Calculated properties

crystal	symmetry	system	functional	remark	result
InYO$_3$	P6$_3$cm	vanadium replacing In, 1 of 6 replaced	PBEsol	-	substitution energy -1.0 eV
BiBa$_2$KO	P4/mmm	point defect $\mathrm{Vac_{Bi}}$ (q = 0), 40-atom simulation cell	r²SCAN	-	mean outward shift of the defect site's first shell of neighbours 0.050 Å; largest shift of a host atom 0.120 Å
Nb$_{10}$Ti	C2/m	(001)-oriented surface, 6.2-Å-thick slab	MACE-MPA-0 (machine-learned potential)	-	surface energy 2.4 J/m²
AuHfN	Pmmn	(010)-oriented surface, 10.1-Å-thick slab	PBEsol	-	work function 4.1 eV
MgBaS$_2$	Pnma	(100)-oriented surface, 10.7-Å-thick slab	HSE06	-	electron affinity 3.2 eV
CdInPS	R3m	(11-20) surface, 8.3 Å film	r²SCAN	-	ionization potential 5.9 eV
Li$_4$SO	P4/mmm	-	AM05	-	volume 12 Å³ per atom
AuPd$_2$Hf$_2$	Cmcm	(001)-oriented surface, 9.7-Å-thick slab	optB88-vdW	doubtful: it includes the strain energy of another functional's geometry	surface energy 1.8 J/m²
Au$_{12}$Ba	C2/m	point defect $\mathrm{Vac_{Au}}$ (q = 0) (site 2 of 6), 26-atom simulation cell	PBEsol	-	density of states within about 0.4 eV of the Fermi level 0.278 states/eV per atom
BiRh$_2$Ba$_3$O$_9$	P-3m1	point defect $\mathrm{Vac_{Ba}}$ (q = 0) (site 2 of 2), 30-atom simulation cell	PBEsol	doubtful: the moment doesn't fit the electron count, so bands are partly filled on this k-mesh	net spin moment of the cell 7.875 μB; largest spin moment on one atom 0.965 μB
IrCo4Pt	P-3m1	(10-10) surface, 9.0 Å film	r²SCAN	-	work function 4.8 eV
Ba4CaTa3O12	Im-3m	C substituting for O (next to 1 Ta), 8.33% C	LDA	-	density of states within about 0.4 eV of the Fermi level 0.298 states/eV per atom
FeLaSi$_3$	I4mm	-	PBEsol	-	bulk modulus 123 GPa
Mg6Ir2Ag	P-3m1	(0001) surface, 8.5 Å film	r2SCAN+rVV10	-	work function 3.4 eV
Ni$_4$Pd	-	slab cut parallel to the (110) plane, ~9 Å thick ({100} of the parent cubic lattice), outermost Pd replaced by Pt	r²SCAN	-	density of states within about 0.2 eV of the Fermi level 1.230 states/eV per atom; spin polarisation near the Fermi level -73.65 %; largest spin moment on one atom 0.869 μB
CuAu$_2$Y$_3$Mg$_3$	P-62m	(10-10)-oriented surface, 13.0-Å-thick slab	r²SCAN	-	work function 3.2 eV
Y3ScO6	R-3	K substituting for Sc (site 1 of 2), 1 in 4	PBEsol	-	substitution energy 10.9 eV
Pt$_2$BaSb$_2$	C2/m	(110)-oriented surface, 14.3-Å-thick slab	r2SCAN+rVV10+SOC	-	density of states within about 0.2 eV of the Fermi level 0.459 states/eV per atom
ZnCd$_3$S$_2$Te$_2$	Pmm2	point defect $\mathrm{Te_{Cd}}$ (q = 0) (next to 4 S), 32-atom simulation cell	r2SCAN+rVV10	-	net spin moment of the cell 2 μB; largest spin moment on one atom 0.696 μB
TiSiO$_4$	P2$_1$/c	(010)-oriented surface, 8.8-Å-thick slab	PBEsol	-	surface energy 0.9 J/m²
PdTiGe	P-6m2	(11-20)-oriented surface, 10.6-Å-thick slab	r²SCAN	-	mean distance to the nearest neighbour 2.574 Å; distance between the film's outermost nuclei 8.819 Å; shortest distance between two atoms 2.424 Å
AuSrF$_4$	I4/mcm	point defect $\mathrm{Au_{i}}$ (q = 0), 24-atom simulation cell	r²SCAN	-	density of states within about 0.4 eV of the Fermi level 0.261 states/eV per atom
W$_2$GeSi$_3$	P2$_1$/m	(001)-oriented surface, 7.9-Å-thick slab	r2SCAN+SOC	-	surface energy 2.3 J/m²
PtTi$_2$ScN	I4/mcm	point defect $\mathrm{Vac_{Sc}}$ (q = 0), vs. pure elements, 30 atoms/cell	r²SCAN	-	formation energy 4.0 eV
LaAs$_5$	P2$_1$/m	point defect $\mathrm{P_{As}}$ (5-fold site), 1 of 30 replaced	SG4	doubtful: it includes the strain energy of another functional's geometry	substitution energy 0.1 eV
Ag$_7$Pt	Fm-3m	point defect $\mathrm{Vac_{Ag}}$ (q = 0) (next to 10 Ag and 2 Pt), in the platinum-rich limit, using a cell of 32 atoms	PBEsol	-	formation energy 1.2 eV
SiGeS$_2$	C2	-	HSE06+D3	-	volume 25 Å³ per atom
AlAgSiSe$_4$	I-4	point defect $\mathrm{Zn_{Ag}}$, 1 of 5 replaced	r2SCAN+rVV10	-	substitution energy 0.9 eV
VZrF$_6$	I4/mmm	point defect $\mathrm{Va_{Zr}}$ (q = 0), 32-atom simulation cell	r²SCAN	doubtful: the moment doesn't fit the electron count, so bands are partly filled on this k-mesh	net spin moment of the cell 1.417 μB; largest spin moment on one atom 2.135 μB
Mo3WSe6S2	Cm	-	r2SCAN+D3(BJ)-ATM	-	calculated band gap 1.0 eV
Ni2 P2 U1	I4/mmm	neutral nickel vacancy, 25-atom supercell, referenced to the pure elements	TM	doubtful: it includes the strain energy of another functional's geometry	formation energy 0.9 eV
LaAcK$_2$S$_4$	P2/m	point defect $\mathrm{Cu_{i}}$ (q = 0), vs. pure elements, 32 atoms/cell	PBEsol	-	formation energy 1.9 eV